Crystal; Space group; Theory; Formation energy [eV per atom]
Mg2VIr3; P4/mmm; r²SCAN; -0.47